Computed values

Crystal & Symmetry & Functional & Result \\
\hline
Yb2PdGe6 & Amm2 & the free ion's multiplets & effective magnetic moment of the free f ion at 300 K 4.5 Bohr magnetons \\
Fe2O3 & Cmc2_1 & r2SCAN+U & stabilization energy of the lowest collinear or noncollinear state relative to the ferromagnet 334 meV per magnetic atom \\